Calculated properties

Formula & Space group & System & Functional & Remark & H-O bond distance at the defect site [angstrom] & H···A distance (A = nearest acceptor faced by the defect H, here O) [angstrom] \\
\hline
rutile TiO2 & P4_2/mnm, No. 136 & H_i-Ga_Ti associate, defect charge 0, C1 point symmetry & PBEsol at r2SCAN's lattice & the perfect host has unstable modes in r2SCAN & 0.994 & 2.07 \\